| formula | space group | case | theory | remark | result | expt. |
|---|---|---|---|---|---|---|
| monoclinic diyttrium triselenide | C2/c, no. 15 | - | LDA | - | calculated band gap 0.9 eV | - |
| scheelite-type yttrium vanadate | - | - | HSE06+BSE | - | binding energy of the lowest direct exciton 1.257 eV; energy of the lowest bright exciton 3.478 eV; refractive index at 589 nm with excitons 2.220 | YVO4 (I41/amd): refractive index 1.97 (at 800 nm) |
| hexagonal CaPdGe | P6$_{3}$/mmc, no. 194 | - | GAM | doubtful: it relaxed to a cell whose proportions differ from the given one's by over 8% | density of states within about 0.2 eV of the Fermi level 0.519 states/eV per atom | - |
| HfNbNi | Ima2 | on the lattice of TaNbNi | PBEsol | - | density of states within about 0.2 eV of the Fermi level 0.941 states/eV per atom; Drude plasma energy (mean over directions) 3.606 eV; resistivity times mean free path, ρλ (mean over directions) 11.73 10⁻¹⁶ Ω m² | - |
| tetragonal Fe$_{2}$PtPd | P4/mmm, no. 123 | (001) plane strained biaxially by +0.8% | PBEsol | without LO-TO splitting | highest zone-center phonon 246 cm-1 | - |
| cubic platinum digermanide | Fm-3m, no. 225 | - | HSE12s | - | elastic constant C44 16.08 GPa; Poisson's ratio (Hill average) 0.437; longitudinal speed of sound in a polycrystal 3.860 km/s; transverse speed of sound in a polycrystal 1.289 km/s; elastic Debye temperature 166.8 K | - |
| orthorhombic MgHgS$_{2}$ | Pmmn, no. 59 | - | HSE06 | doubtful | calculated smallest direct gap 1.071 eV | - |
| GeSi2 | I41/amd | +1% uniaxial strain along [100] | Tersoff (force field) | - | volume 21 Å³/atom | - |